Calculated properties

crystal; symmetry; system; theory; remark; E_f [eV/atom]
PdPtSTe; No. 160; -; rev-vdW-DF2; -; -0.14
Cu₉Mn₃Nd₂P₇; No. 6; -; DFT (PBE); -; -0.45
La2PtSiO6; P4/mmm; -; LAK; doubtful: it includes the strain energy of another functional's geometry; -2.58
N₂TaZr; No. 187; -; PET-OMat-S (machine-learned potential); -; -1.34
Li₂O₆SbTa; No. 148; -; DFT (PBE); -; -2.20
ordered Ni₂Si₀.₅Ge₀.₅; No. 187; -; DFT (PBE); doubtful: it includes the strain energy of another functional's geometry; -0.32
RuPtAgAl; F-43m; -; r2SCAN meta-GGA; -; -0.17
HfNb4C2N3; R3m; -; WC; doubtful: it includes the strain energy of another functional's geometry; -1.10
GeLa₂; No. 194; -; DFT (PBE); -; -0.55
HgO₃Pb; No. 63; -; r²SCAN+rVV10; doubtful: it includes the strain energy of another functional's geometry; -0.78
Li2ZrTeO6; R3; -; r2SCAN meta-GGA; -; -2.37
AlIn₅Sb₆; No. 8; -; SevenNet-0 (machine-learned potential); -; -0.12
Au₂In₂PdSb; No. 115; -; DFT-LDA; -; -0.10
SnZrO3; Pm-3m; started as Pmmm; RPBE; -; -2.18
ordered GaP₀.₂₅As₀.₇₅; No. 215; -; r2SCAN meta-GGA; -; -0.47
CoPtSi4; R-3m; -; r2SCAN meta-GGA; doubtful: it includes the strain energy of another functional's geometry; -0.42